{"compound": "Ta₄NbMn", "space_group": "#123", "method": "r2SCAN", "interband ε2 (0.5 eV)": 81, "interband ε2 (0.75 eV)": 55, "interband ε2 (1 eV)": 27, "interband ε2 (1.25 eV)": 25, "interband ε2 (1.5 eV)": 26, "interband ε2 (2 eV)": 24}
{"compound": "MnAu3", "space_group": "I4/mmm", "method": "r2SCAN", "remark": "metallic, and in good metals electrons carry most of the heat", "bulk over shear modulus": 4.58, "longitudinal sound speed [km/s]": 3.38, "transverse sound speed [km/s]": 1.39, "mean sound speed [km/s]": 1.57, "Debye temperature [K]": 182, "minimum lattice thermal conductivity [W/(m K)]": 0.52}